{"compound": "CsNa2H2F", "space_group": "Immm", "system": "(010)-oriented surface, 6.9 Å thick", "method": "HISS+SOC", "theoretical minimum vertical band gap [eV]": 4.405}
{"compound": "Cs4Pd2TeSe3", "space_group": "Pm", "method": "DFT-r2SCAN", "cell volume per atom [Å^3/atom]": 34.3}